At the r2SCAN level, Fr2RbCdF5 (P4/mmm) shows a density of 6.00 g/cm³ and an energy above competing phases of 32 meV/atom.

According to DD-r2SCANH with spin-orbit coupling, Rb2Li5B7O14 (Ama2) has a calculated band gap of 8.55 eV.